Calculations on the reaction [C4H9S]* + Ru(acac)2(CO)2 → [C4H9S]Ru(acac)2(CO)* + CO (Ru(acac)2(CO)2 = bis(acetylacetonato)dicarbonylruthenium) at a full inhibitor layer of butanethiol (bound by BuSH → C4H9S* + ½ H2; 5.7 per nm²) on bare Ru(0001) (1.57 nm² cell, gas at 10 Pa) with transition-state theory on rev-vdW-DF2//r2SCAN+rVV10 (remark: not checked against measurements; from a constrained structure, not a true saddle; the final products' energy is unknown; with estimated vibrations) yield a base-10 logarithm of the per-site net rate in s⁻¹ at 150 °C, assuming no competing reactions of -95.5, a base-10 logarithm of the per-site net rate in s⁻¹ at 250 °C, assuming no competing reactions of -77.9 and a base-10 logarithm of the per-site net rate in s⁻¹ at 350 °C, assuming no competing reactions of -65.9.
With transition-state theory on rev-vdW-DF2//r2SCAN+rVV10, we obtain for HfCl4 adsorbed on a full inhibitor layer of 1-hexyne (bound by BuCCH + OH* → C6H9* + H2O; 5.0 per nm²), less one molecule per cell, on amorphous HfO2 with 6.7 OH per nm² (1.19 nm² cell, gas at 10 Pa) (remark: not checked against measurements; it binds more strongly between the inhibitors; one patch of a glass that a learned potential made; rates may be too high at low temperature; with estimated vibrations) a log₁₀ of the equilibrium fractional surface coverage of the undissociated molecule at 250 °C, reactions excluded of -8.5.
Calculations on the reaction C2F3O2* + H2O → CF3COOH + OH* at a full inhibitor layer of CF3COOH (bound by CF3COOH + OH* → C2O2F3* + H2O; 3.4 per nm²) on amorphous SiO2 with 4.1 OH per nm² (1.45 nm² cell) with r2SCAN+rVV10 (remark: one patch of a glass that a learned potential made; the slab has a lower form) yield a r(O–Si) for the bond formed, product structure of 1.61 Å.
Calculations on the reaction MoCl5 → MoCl4* + Cl* at a full inhibitor layer of phenol (bound by phenol → C6H5O* + ½ H2; 2.7 per nm²) on W(110) (clean surface) (A = 1.48 nm² per cell) with r2SCAN+rVV10 (remark: not checked against measurements; other bonds change too; the inhibitors move aside, over an unknown barrier) yield a reaction energy from the separated reactants to the adsorbed products of -2.16 eV.
With r2SCAN+rVV10, we obtain for the reaction AlCl3 → AlCl* + Cl* + Cl* at a full inhibitor layer of aniline (bound by aniline → C6H6N* + ½ H2; 2.6 per nm²), less one molecule per cell, on Mo(110) (clean surface) (A = 1.54 nm² per cell) a Bader atomic charge of the Al atom taking part in the reaction, at the transition state of 1.70 e and a Bader atomic charge of the Cl atom taking part in the reaction, at the transition state of -0.79 e.
Calculations on bis(ethylcyclopentadienyl)ruthenium adsorbed on a full inhibitor layer of aniline (bound by aniline + OH* → C6H6N* + H2O; 3.8 per nm²), less one molecule per cell, on disordered RuO2 layer on Ru(0001), with 3.8 OH per nm² (a model of ruthenium's native oxide) (1.57 nm² cell, gas at 10 Pa) with transition-state theory on r2SCAN+rVV10 (remark: not checked against measurements; one patch of a glass that a learned potential made; with estimated vibrations) yield a log₁₀ of the equilibrium fractional surface coverage of the undissociated molecule at 250 °C, reactions excluded of -2.9.
With r2SCAN+rVV10, we obtain for pentakis(dimethylamido)tantalum adsorbed on a full inhibitor layer of acetic acid (bound by AcOH → C2H3O2* + ½ H2; 5.2 per nm²) on bare TaN(100) (cubic, distorted) (A = 1.54 nm² per cell) (remark: not checked against measurements; its electronic state is in doubt; the ideal slab's distortion is peculiar to this cell) a molecular ΔE_ads (negative for binding) of -0.60 eV.
With transition-state theory on rev-vdW-DF2//r2SCAN+rVV10, we obtain for the reaction CoCp(CO)2 → Co(CO)2* + C5H5* (CoCp(CO)2 = dicarbonyl(cyclopentadienyl)cobalt) on bare Co(0001) (0.84 nm² cell, gas at 10 Pa) (remark: this method missed its lab check on sticking probabilities; a higher saddle may lie on the way; a lower path may exist; a structure isn't fully relaxed; an unconfirmed saddle; other bonds change too; with estimated vibrations) a log10 of the forward rate constant from the adsorbed state (s⁻¹) at 250 °C of 10.4.
With transition-state theory on HSE06-D3(BJ)//r2SCAN+rVV10, we obtain for the reaction Ru(EtCp)2 → Ru(EtCp)* + EtCp* (Ru(EtCp)2 = bis(ethylcyclopentadienyl)ruthenium) at a full inhibitor layer of (dimethylamino)trimethylsilane (bound by SiMe3(NMe2) + H* → SiC3H9* + C2H7N; 2.8 per nm²) on wurtzite ZnO(0001) surface hydroxylated with 5.6 OH/nm² at bridging sites (A = 1.44 nm², P = 10 Pa) (remark: not checked against measurements; from a constrained structure, not a true saddle; other bonds change too; the final products' energy is unknown; the polar slab has an unscreened field; with estimated vibrations) a base-10 logarithm of the per-site net rate in s⁻¹ at 150 °C, assuming no competing reactions of -64.8, a base-10 logarithm of the per-site net rate in s⁻¹ at 250 °C, assuming no competing reactions of -52.6 and a base-10 logarithm of the per-site net rate in s⁻¹ at 350 °C, assuming no competing reactions of -44.2.
Calculations on the reaction Ru(EtCp)2 → Ru(EtCp)* + EtCp* (Ru(EtCp)2 = bis(ethylcyclopentadienyl)ruthenium) at a full inhibitor layer of butanethiol (bound by BuSH → C4H9S* + H*; 4.4 per nm²), less one molecule per cell, on adsorbate-free (010) face of NiSi (Miller indices referred to the Pnma cell with b shortest) (A = 1.13 nm² per cell) with optB88-vdW//r2SCAN+rVV10 (remark: not checked against measurements; from a constrained structure, not a true saddle; the reference layer relaxed to a lower form; the slab has a lower form) yield a transition-state level, with the zero of energy at the separated reactants of 3.53 eV, an Ea from the adsorbed state of 4.38 eV and a transition-state energy difference between the inhibited and uninhibited surfaces (inhibited − uninhibited, each at its best site) of 5.14 eV.
With optB88-vdW//r2SCAN+rVV10, we obtain for the reaction Mo(C6H6)2 → Mo(C6H6)* + C6H6 at a full inhibitor layer of acetylacetone (enol) (bound by Hacac + NH2* → C5H7O2* + NH3; 3.4 per nm²), less one molecule per cell, on amorphous Si3N4 with 4.3 NH2 and 4.3 NH per nm² (1.16 nm² cell) (remark: not checked against measurements; an unconfirmed saddle; its edge-sharing tetrahedra may be unusually reactive; one patch of a glass that a learned potential made; the slab has a lower form) an Ea from the adsorbed state of 2.27 eV.
With transition-state theory on HSE06-D3(BJ)//r2SCAN+rVV10, we obtain for the reaction Ru(chd)(CO)2* + H2 → RuH(CO)2(chd·H)* (and then RuC8H10O2 leaves to the gas) on amorphous Ta2O5 at an OH density of 4.7 per nm² with adsorbed Ru(chd)(CO)2*, formed by loss of CO from Ru(chd)(CO)3 (A = 1.27 nm², P = 10 Pa) (remark: not checked against measurements; a higher saddle may lie on the way; a lower path may exist; an upper limit; one patch of a glass that a learned potential made; the precursor's own reaction is doubtful; the saddle may be that of another motion; the slab has a lower form) a base-10 logarithm of the per-site net rate in s⁻¹ at 150 °C, assuming no competing reactions of -5.5, a base-10 logarithm of the per-site net rate in s⁻¹ at 250 °C, assuming no competing reactions of -3.7, a base-10 logarithm of the per-site net rate in s⁻¹ at 350 °C, assuming no competing reactions of -2.5 and a base-10 logarithm of the per-site net rate in s⁻¹ at 450 °C, assuming no competing reactions of -1.6.